DFT results

formula	symmetry	system	theory	direction-averaged surface stress (tensile positive) [N/m]
(111)-oriented L21 Pd2ZrSn surface	-	terminated by half a plane of Sn over Pd	r²SCAN	1.6
(001)-oriented tetragonal AgHg2GaS4 surface	I-42m	terminated by half a plane of Hg over 2 S	r²SCAN	0.1
Na2Ir(OH)6	P-1	(010) surface, ending in H over O	r²SCAN+rVV10	0.2
(10-1)-oriented monoclinic HfZr2C3 surface	C2/m	terminated by HfZr2C3 over HfZr2C3	r²SCAN	3.0